We ran r2SCAN on intermetallic CaPdAuAg(100) [I-4m2] (4.2 Å thick) and found that its workfunction is 3.48 eV.

We ran HSE06 on the (10-10) surface of Bi2AsTe [R-3m] (6.5 Å film) and found that its workfunction is 4.38 eV.

When intermetallic Zr2Co2Sn(110) [Cmmm] (14.9 Å thick) is calculated with PBEsol, the workfunction is 3.59 eV.

When intermetallic TiNi2Al5(100) [I4/mmm] (9.8 Å thick) is calculated with HSE06, the workfunction is 4.52 eV.

When intermetallic CaZnSn(10-10) [P63mc] (12.0 Å thick) is calculated with PBEsol, the workfunction is 4.25 eV.

We ran r2SCAN+rVV10 on the (110) face of zirconium titanium chromium nitride (Zr2Ti2CrN5) [I4/mmm] (8.7 Å thick) and found that its workfunction is 2.57 eV.

We ran r2SCAN+SOC on the (101) face of zirconium gallium silicide (Zr4GaSi) [P4/mcc] (4.1 Å thick) and found that its workfunction is 3.60 eV.

When intermetallic Zr4Ag(101) [I4/m] (10.7 Å thick) is calculated with BEEF-vdW, the workfunction is 3.56 eV.